Mg15Sb [P-6m2, no. 187], neutral Ar in an interstitial position (Ar_i), 48-atom supercell, Sb-rich conditions by DFT-LDA (remark: doubtful: it includes the strain energy of another functional's geometry) → defect formation energy 3.59 eV
GaAl5PAs5 [R3], neutral Al-on-As antisite (site 2 of 3), 24-atom cell, from the pure elements by DFT-LDA (remark: doubtful: it includes the strain energy of another functional's geometry) → defect formation energy 3.24 eV
RbSiH3 [P21/m], neutral H vacancy (site 1 of 2), 30-atom cell, from the pure elements by HSE (remark: doubtful: it includes the strain energy of another functional's geometry) → defect formation energy 1.16 eV
Y6Zn5Sn [Immm, no. 71], neutral Y vacancy (VY) (next to 2 Sn, 6 Y and 6 Zn), 24-atom supercell, referenced to the pure elements by HSE (remark: doubtful: it includes the strain energy of another functional's geometry) → defect formation energy 1.81 eV
MgZr2N [R3m, no. 160], neutral O in an interstitial position (O_i), 28-atom supercell, referenced to the pure elements by vdW-DF (remark: doubtful: it includes the strain energy of another functional's geometry) → defect formation energy -5.02 eV
Ba3Zn2Sn2 [C2/m, no. 12], neutral Sn vacancy (VSn), 28-atom supercell, referenced to the pure elements by r²SCAN → defect formation energy 1.77 eV
KLuO2 [P6_3/mmc, no. 194], neutral Lu vacancy (VLu), 32-atom supercell, referenced to the pure elements by SevenNet-l3i5 (machine-learned potential) → defect formation energy 12.61 eV
Al2Si2O7 [P2_1/c, no. 14], neutral Al vacancy (VAl), 44-atom supercell, referenced to the pure elements by r2SCAN+D4 (remark: doubtful: it includes the strain energy of another functional's geometry) → defect formation energy 13.49 eV
Pt4Cu3Al3 [P1, no. 1], neutral Cu vacancy (VCu) (next to 2 Al, 4 Cu and 5 Pt), 30-atom supercell, referenced to the pure elements by SOGGA11 (remark: doubtful: it includes the strain energy of another functional's geometry) → defect formation energy 1.51 eV
CdGeTeO6 [P312, no. 149], neutral native Te interstitial (Te_i), 27-atom supercell, referenced to the pure elements by MACE-MPA-0 (machine-learned potential) → defect formation energy 4.65 eV
Hf3FeCo2 [P-3m1, no. 164], neutral Co vacancy (VCo) (site 3 of 3), 36-atom supercell, referenced to the pure elements by r²SCAN → defect formation energy 2.01 eV
HfZrGe2O8 [Pm], neutral O vacancy (site 1 of 8), 24-atom cell, from the pure elements by GGA-PBEsol → defect formation energy 4.58 eV
CuAl2O4 [Fd-3m], neutral O vacancy, 28-atom cell, from the pure elements by MACE-MPA-0 (machine-learned potential) → defect formation energy 3.61 eV
SrGd2O4 [Fd-3m, no. 227], neutral Gd on the Sr site (GdSr), 28-atom supercell, referenced to the pure elements by SevenNet-l3i5 (machine-learned potential) → defect formation energy -0.29 eV
Ca3La2 [R-3m, no. 166], neutral La vacancy (VLa), 35-atom supercell, Ca-rich conditions by HSE (remark: doubtful: it includes the strain energy of another functional's geometry) → defect formation energy 1.93 eV
HfRhPdSn [F-43m, no. 216], neutral Sn on the Rh site (SnRh), 32-atom supercell, referenced to the pure elements by SevenNet-l3i5 (machine-learned potential) → defect formation energy 1.47 eV
BaAgZn2 [R-3m], neutral N interstitial, 32-atom cell, from the pure elements by HSE (remark: doubtful: it includes the strain energy of another functional's geometry) → defect formation energy -0.01 eV
Ir2Zn2B [P4/mbm], neutral Zn vacancy, 40-atom cell, from the pure elements by SOGGA (remark: doubtful: it includes the strain energy of another functional's geometry) → defect formation energy 1.62 eV
La2YRh4Sb3 [P-4m2, no. 115], neutral O in an interstitial position (O_i), 30-atom supercell, referenced to the pure elements by r²SCAN → defect formation energy -4.08 eV
Pd12AgSn3 [P4/mmm, no. 123], neutral B in an interstitial position (B_i), 32-atom supercell, referenced to the pure elements by PET-OMat-S (machine-learned potential) → defect formation energy -0.35 eV
Mg3Ru3Ga2B [P-62m], neutral B-on-Ru antisite, 27-atom cell, from the pure elements by r²SCAN → defect formation energy 1.29 eV
Cd7ZnSe5Te3 [P3m1], neutral Te-on-Cd antisite (site 7 of 7), 48-atom cell, from the pure elements by vdW-DF (remark: doubtful: it includes the strain energy of another functional's geometry) → defect formation energy 2.87 eV
LaRh2P2 [P4/nmm, no. 129], neutral La vacancy (VLa), 40-atom supercell, referenced to the pure elements by GGA-PBEsol (remark: doubtful: it relaxed to a cell whose proportions differ from the given one's by over 8%) → defect formation energy 5.12 eV
LaPtAs [P6_3/mmc, no. 194], neutral Pt vacancy (VPt), 24-atom supercell, referenced to the pure elements by OFR2 (remark: doubtful: it includes the strain energy of another functional's geometry) → defect formation energy 1.31 eV
RhZn7 [Fm-3m, no. 225], neutral Rh on the Zn site (RhZn) (next to 12 Zn), 32-atom supercell, Rh-rich conditions by MACE-MPA-0 (machine-learned potential) → defect formation energy -1.46 eV
AgIn2Te3I [P1], neutral Te vacancy (next to 3 In), 28-atom cell, from the pure elements by MACE-MPA-0 (machine-learned potential) → defect formation energy 1.69 eV
LaPtAlO6 [P312, no. 149], neutral native Pt interstitial (Pt_i), 27-atom supercell, referenced to the pure elements by GGA-PBEsol → defect formation energy -1.83 eV
Au8Cu3 [C2/m, no. 12], neutral Cu vacancy (VCu) (next to 12 Au), 33-atom supercell, Cu-rich conditions by r2SCAN+SOC (remark: doubtful: it includes the strain energy of another functional's geometry) → defect formation energy 0.48 eV
Hf3NbAl2C2 [P3m1], neutral C interstitial, 32-atom cell, from the pure elements by GGA-PBEsol → defect formation energy 1.06 eV
MnFe5CoNi [Immm, no. 71], neutral Ni vacancy (VNi), 32-atom supercell, referenced to the pure elements by r2SCAN+rVV10 (remark: doubtful: it includes the strain energy of another functional's geometry) → defect formation energy 2.23 eV
Sc2In3Ga3N8 [Cm], neutral In vacancy (site 2 of 3), 32-atom cell, from the pure elements by GGA-PBEsol → defect formation energy 6.23 eV
RbNa2Au3Bi2 [R-3m, no. 166], neutral Rb vacancy (VRb), 32-atom supercell, referenced to the pure elements by GGA-PBEsol → defect formation energy 1.64 eV